trigonal Ga₄TeSe₃ in P3̄m1, ordered, space group P3̄m1, 0% unlike pairs
functional: PET-OMAD-S+D3(BJ) (machine-learned potential)
atomic volume: 24.2 A^3/atom

monoclinic Ag₄ClI₃ in Cm, at p = 0.5 GPa
functional: PBEsol
atomic volume: 30.9 A^3/atom

orthorhombic Nb₂MoRu₃Si₃ in Amm2
functional: r²SCAN
atomic volume: 14.5 A^3/atom

hexagonal Na₂Pt in P6₃/mmc
functional: MACE-MPA-0 (machine-learned potential)
atomic volume: 21.5 A^3/atom

monoclinic ZrGeSi in C2/c, ε_[001] = -3.6%, uniaxial
functional: PBEsol
atomic volume: 16.6 A^3/atom

cubic KCdI₃ in Pm3̄m
functional: CHGNet 0.3.0 (machine-learned potential)
atomic volume: 43.2 A^3/atom

tetragonal CdZnSe₂ in P4̄m2
functional: PBEsol
atomic volume: 25.2 A^3/atom

rhombohedral yttrium orthoscandate (YScO₃) in R3̄c, at p = 6 GPa
functional: MACE-MPA-0 (machine-learned potential)
atomic volume: 12.3 A^3/atom